Calculated properties

When Sn3TeSe2 (P21/c) is calculated with r2SCAN+rVV10, the average volume per atom is 29.1 Å³/atom.
We ran HSE06 on the hafnium zirconium tantalum oxide HfZr2Ta2O11 (C2) (temperature: 300) and found that its maximum directional lattice thermal conductivity κ_lat at T = 300 K (BTE with HSE06 force constants) is 11.47 W m-1 K-1, its mean lattice contribution to the thermal conductivity at 300 K with all elements monoisotopic (Boltzmann equation, HSE06) is 8.42 W m-1 K-1, its proportion of heat-carrying phonon scattering due to 4-phonon interactions at 300 K (Peierls-Boltzmann equation, HSE06 hybrid functional) is 9.2 %, its phonon MFP at 50% of cumulative κL at 300 K from the HSE06 Boltzmann transport equation is 21.7 nm, its a-axis lattice thermal conductivity at 300 K (BTE, HSE06) is 11.11 W m-1 K-1 and its κL along b at 300 K (BTE, HSE06) is 11.47 W m-1 K-1.
When K4Sr28Pb11Bi28 (P23) is calculated with r2SCAN+rVV10, the mass per unit volume is 6.41 g cm⁻³, the signed distance to the hull of all other phases (positive above) is 131 meV per atom and the cohesive energy is 3.03 eV atom⁻¹.
We ran HSE06+D3 on the mercury beryllium telluride Hg2BeTe3 (Cmc21) and found that its calculated energy band gap is 1.38 eV.
When CuAlSi2P4 (Pc) is calculated with HSE06, the calculated minimum vertical gap between the valence and conduction bands is 1.95 eV, the mass per unit volume is 3.03 g cm⁻³ and the signed distance to the hull of all other phases (positive above) is 9 meV per atom.
When the chromium aluminum germanide Cr3Al2Ge4 (I4/mmm) is calculated with r2SCAN, the enthalpy of formation is 0.14 eV atom⁻¹.
We ran r2SCAN on Y4ZrRuRhN (Cc) and found that its net spin moment is 0.00 μB/atom.
We ran r2SCAN on Bi2TeF4 (R-3m) and found that its average volume per atom is 16.9 Å³/atom.
When manganese monoboride (MnB) (I41/amd) is calculated with r2SCAN, the enthalpy of formation is -0.46 eV atom⁻¹. When MnB (Pnma) is measured, the formation enthalpy is -75.3 kJ/mol (298 K).
We ran r2SCAN+rVV10 on Al2GeSe (P-4m2) and found that its enthalpy of formation is -0.41 eV atom⁻¹.
We ran HSE06 on Ta3NbN4 (P-6m2) and found that its calculated energy band gap is 0.00 eV.
When GaAl(H2S)BrCl5·H2O (P-1) is calculated with r2SCAN+rVV10, the mass per unit volume is 2.32 g cm⁻³, the signed distance to the hull of all other phases (positive above) is -5 meV per atom and the cohesive energy is 3.34 eV atom⁻¹.